{"formula": "rhombohedral Au1 Ir3 Sr2", "sg": "R3̄m", "xc": "DFT (PBEsol)", "density of states within about 0.2 eV of the Fermi level [states/eV per atom]": 0.925, "shear modulus (Hill average) [GPa]": 55.19, "Young's modulus (Hill average) [GPa]": 147.0, "elastic constant C11 [GPa]": 226.9, "elastic constant C12 [GPa]": 138.3, "elastic constant C13 [GPa]": 91.72}
{"formula": "monoclinic Co2 Ni2 Pt1", "sg": "C2/m", "xc": "DFT (PBEsol)", "density of states within about 0.2 eV of the Fermi level [states/eV per atom]": 1.158, "spin polarisation near the Fermi level [%]": -69.38, "largest spin moment on one atom [μB]": 1.756}
{"formula": "SrCO3", "sg": "Imm2", "xc": "DFT (r2SCAN)", "remark": "doubtful", "hole mass (harmonic mean over directions) [m_e]": 3.803}
{"formula": "trirutile ZnTa₂O₆", "case": "+3% uniaxial strain along [001]", "xc": "DFT (PBEsol)", "remark": "without LO-TO splitting", "highest zone-center phonon [cm⁻¹]": 874}